Simulation summary

DFT (LDA) predicts that Hg3Th7 [P63mc] has a density of 12.78 g/cm³ and a states at Fermi level of 1.21 per eV per atom.
DFT-r2SCAN predicts that MoLiNF5 [P-1] has a theoretical band gap of 1.8 eV.